First-principles data

When a phosphorus-on-carbon substitution in rhombohedral Sc3InC (space group No. 166) (1 of 7 replaced) is calculated with WC, the D(E) averaged from about 0.4 eV below to about 0.4 eV above E_F is 0.333 states/eV per atom.
We ran r2SCAN+rVV10 on tetragonal La2Sc4Ge3O2 (space group No. 139) and found that its volume is 20 Å³/atom.
When a (110)-oriented monoclinic MgCu5 surface (space group No. 12) (10.0 Å thick film) is calculated with r2SCAN+rVV10, the surface energy is 1.9 J m⁻².
We ran DFT (PBEsol) on orthorhombic Hf4C3O (space group No. 65) and found that its D(E) averaged from about 0.4 eV below to about 0.4 eV above E_F is 0.227 states/eV per atom.
We ran MACE-MPA-0 (machine-learned potential) on a zirconium-on-titanium substitution (site 1 of 2) in monoclinic NbTi2SnS8 (space group No. 5) (1 of 8 replaced) (remark: doubtful: it includes the strain energy of another functional's geometry) and found that its energy of substitution is -0.6 eV.
When monoclinic BaAgCrTe3 (space group No. 11) is calculated with WC (remark: doubtful: the gap is so narrow that the bands may be crossed or inverted), the computed band gap is 0.0 eV.
When the (100) surface of SrLa2S2F4 (space group I4/mmm) (8.0 Å film) is calculated with hybrid DFT (HSE06), the CBM depth below vacuum is 2.0 eV.
We ran DFT (r2SCAN) on the (110) surface of cubic NiGe2 (nickel digermanide) (space group No. 225) (10.0 Å thick film) and found that its surface energy is 0.9 J m⁻².
When ZrIrPtZn (space group I-4m2) is calculated with DFT (r2SCAN), the lattice constant a is 4.141 angstrom and the unit-cell parameter c is 7.428 angstrom.
When a (10-10)-oriented hexagonal ZrCoGa surface (space group No. 189) (13.9 Å thick film) is calculated with DFT (r2SCAN), the electron work function is 4.1 eV.
When a (111)-oriented CaF2-type uranium dinitride surface (12.1 Å thick film) is calculated with hybrid DFT (HSE06), the computed minimum direct band gap is 1.793 eV.
When Ti substituting for Mo in ZrNbMoN3 (space group P-3m1) (1 in 8) is calculated with r2SCAN+D3(BJ), the D(E) averaged from about 0.4 eV below to about 0.4 eV above E_F is 0.373 states/eV per atom.